Simulation summary

## unsupported (-111) nanosheet comprising 5 cationic layers of m-HfO2 (P21/c), with 1 adsorbed HCl per face in a 44 Å² surface unit cell
r²SCAN+rVV10 results
remark: not checked against measurements
⟨q_Bader⟩ of cations in cation layer 1 (surface layer = 1, average of both faces): 2.64 e
⟨q_Bader⟩ of cations in cation layer 2 (surface layer = 1, average of both faces): 2.66 e
⟨q_Bader⟩ of cations in cation layer 3 (surface layer = 1, average of both faces): 2.65 e

## free-standing ZrO2 slab (parent phase: polar orthorhombic Pca21, orientation: (010), cation layers: 4), in-plane variable-cell relaxation, area A taken as cut, bare surfaces, polar axis ∥ [001]
r²SCAN+rVV10 results
remark: not checked against measurements
⟨q_Bader⟩ of cations in cation layer 1 (surface layer = 1, average of both faces): 2.59 e
⟨q_Bader⟩ of cations in cation layer 2 (surface layer = 1, average of both faces): 2.67 e

## free-standing Hf0.5Zr0.5O2 slab (parent phase: polar orthorhombic Pca21, orientation: (011), cation layers: 8), Ps along c, interleaved Hf and Zr atomic layers, double-sided HCl adsorption, 1 per side per 37 Å² cell
r²SCAN+rVV10 results
remark: not checked against measurements; it may have no barrier to the lower form; only metastable
average Bader charge per cation in cation layer 1 from the P+ surface: 2.61 e
average Bader charge per cation in cation layer 2 from the P+ surface: 2.65 e
average Bader charge per cation in cation layer 3 from the P+ surface: 2.66 e
average Bader charge per cation in cation layer 4 from the P+ surface: 2.67 e
average Bader charge per cation in cation layer 5 from the P+ surface: 2.67 e
average Bader charge per cation in cation layer 6 from the P+ surface: 2.67 e